Simulation summary

rev-vdW-DF2 predicts that the band of the Si-O stretch of OH bonded to Si (mixed with the motion of the slab's own bonds; one mode per cell) at the reacting site before the step O-H* + SiMe3(NMe2) → O-SiMe3* + HNMe2 on dried amorphous SiO2, with strained, exposed Si and 1.4 free OH per nm² (1.5 nm² cell) (remark: one small patch, and a learned potential made the glass) has a bond length averaged over the stretching bonds of 1.635 angstrom.

rev-vdW-DF2 gives the band of the free N-H stretch of weakly hydrogen-bonded NH2 bonded to Hf and Si (one mode per cell) at the reacting site before the step N-HfCl3* + NH3 → N-HfCl2(NH2)* + HCl (earlier: HfCl4 binds at N-H and loses Cl as HCl) on β-Si₃N₄(0001) with 6.0 NH₂/nm² and 6.0 NH/nm² (1.5 nm² cell) a bond length averaged over the stretching bonds of 1.027 angstrom.

r²SCAN+rVV10 gives the band of the symmetric Si-H stretch of SiH3 bonded to Si (one mode per cell) at the reacting site after the step Si2H6(g) → SiH3* + SiH3* (at neighbouring atoms of two dimers in one row (bare Si and bare Ge)) on (2×1) Si(001) with H termination everywhere else (2.4 nm² cell) (remark: the product may have lower forms) a bond length averaged over the stretching bonds of 1.487 angstrom and a Cartesian interatomic force constant along the bond of 16.4 eV/Å².

r²SCAN+rVV10 predicts that the band of the symmetric C-H stretch of CH3 bonded to Si (3 modes per cell) at the reacting site after the step N-H* + SiMe3(NMe2) → N-SiMe3* + HNMe2 on saturated AlN(101̄0) with one Al–NH₂ bond per topmost Al and one N–H bond per topmost N (0.9 nm² cell) (remark: the product may have lower forms) has a bond length averaged over the stretching bonds of 1.095 angstrom and a Cartesian interatomic force constant along the bond of 29.8 eV/Å².

r²SCAN+rVV10 gives the band of the antisymmetric Hf-N stretch of N bonded to two C and Hf (mixed with the rock of CH3 bonded to N; 2 modes per cell) at the reacting site after the step Si-H* + Hf(NMe2)4 → Si-Hf(NMe2)3* + HNMe2 on H-terminated Si₀.₅Ge₀.₅(100)-(2×1) (one H per dimer atom) (1.2 nm² cell) (remark: one random arrangement of the alloy; the product may have lower forms) a bond length averaged over the stretching bonds of 2.006 angstrom, a Cartesian interatomic force constant along the bond of 20.2 eV/Å² and a portion of the band attributable to the stated motion of 48 %.

r²SCAN+rVV10 predicts that the band of the symmetric Si-C stretch of CH3 bonded to Si (mixed with the skeletal bend at Si bonded to two C, N and O; one mode per cell) at the reacting site after the step O-H* + SiMe2(NMe2)2 → O-SiMe2(NMe2)* + HNMe2 on hydroxylated α-Al2O3(0001), with 15.3 bridging OH per nm² (1.4 nm² cell) (remark: the product may have lower forms) has a bond length averaged over the stretching bonds of 1.873 angstrom, a Cartesian interatomic force constant along the bond of 14.2 eV/Å² and a portion of the band attributable to the stated motion of 46 %.

rev-vdW-DF2 gives the band of the Ge-H stretch of GeH bonded to three Ge (3 modes per cell) at the reacting site after the step O-H* + HfCl4 → O-HfCl3* + HCl on Ge(100)-(2×1), with one OH and one H on each dimer, and every OH on the same side of the row (1.3 nm² cell) (remark: the product may have lower forms) a bond length averaged over the stretching bonds of 1.549 angstrom.

r²SCAN+rVV10 gives the band of the O-H stretch of OH bonded to two Hf (one mode per cell) at the reacting site before the step O-H* + O-HfCl3* → (O)2HfCl2* + HCl (earlier: HfCl4 binds at O-H and loses Cl as HCl) on hydroxylated monoclinic HfO2(-111), with 2.3 terminal OH and 2.3 bridging OH per nm² (1.3 nm² cell) a bond length averaged over the stretching bonds of 0.962 angstrom and a Cartesian interatomic force constant along the bond of 48.8 eV/Å².